First-principles data

EuPb2P2 in #166 | r2SCAN+rVV10 | calculated bandgap energy 0.00 eV
Sc2AgZn6 in #191 | r2SCAN | calculated bandgap energy 0.00 eV
Ra2CdWO6 in #225 | HSE06 | calculated bandgap energy 4.58 eV
Na3ScNp2S6 in #12 | HSE06 | calculated bandgap energy 1.31 eV
Ca3CeV4O12 in Pm | HSE06 | calculated bandgap energy 0.00 eV
Rb2TlBaBr5 in #36 | r2SCAN+rVV10 | calculated bandgap energy 3.31 eV
SrIn2SnBr6 in #146 | HSE06 | calculated bandgap energy 3.31 eV
LiGaPaBr6 in #163 | HSE06 | calculated bandgap energy 3.21 eV
Sr2CoSnO6 in #123 | r2SCAN+U | calculated bandgap energy 0.00 eV
Ca2Co2B2P4O16(OH)2·4H2O in P-1 | HSE06 | calculated bandgap energy 5.02 eV
CsPaN2 in #166 | HSE06 | calculated bandgap energy 2.39 eV
Na2NdYSe4 in #10 | HSE06 (remark: 4f levels left out) | calculated bandgap energy 2.56 eV
TlZnAsO4 in #4 | r2SCAN | calculated bandgap energy 3.77 eV
K(F2)2(HF2) in C2/m | HSE06 | calculated bandgap energy 4.92 eV
BaAu4Bi2 in #139 | HSE06 | calculated bandgap energy 0.00 eV
Dy2O2(CN2) in #164 | HSE06 (remark: 4f levels left out) | calculated bandgap energy 5.18 eV
Hf3Cu2Al4 in #12 | r2SCAN | calculated bandgap energy 0.00 eV
FrClO4 in #137 | HSE06 | calculated bandgap energy 7.29 eV
CdSO3 in #148 | HSE06 | calculated bandgap energy 4.70 eV
Rb2Ca(CO3)2 in #166 | HSE06 | calculated bandgap energy 6.38 eV
Cs3Ga2F9 in P63/mmc | HSE06 | calculated bandgap energy 8.37 eV
K6NbAs4 in #186 | HSE06 | calculated bandgap energy 0.00 eV
FrAtCl2 in #166 | HSE06 | calculated bandgap energy 3.02 eV
HgSnF6 in R-3 | HSE06 | calculated bandgap energy 4.51 eV
SrCaAu2Sb2 in #164 | HSE06 | calculated bandgap energy 0.00 eV
Ni8Si2B in #12 | r2SCAN | calculated bandgap energy 0.00 eV
TiW2Rh9 in #123 | r2SCAN | calculated bandgap energy 0.00 eV
CuAl5Se8 in C2 | HSE06 | calculated bandgap energy 2.27 eV
La2RuZn2 in #12 | r2SCAN | calculated bandgap energy 0.00 eV
La5AsTe5 in #12 | HSE06 | calculated bandgap energy 0.00 eV
C4H8F4MoN2O4Zn in #152 | HSE06 | calculated bandgap energy 4.37 eV
KNaNpO3 in P21/m | HSE06 | calculated bandgap energy 2.94 eV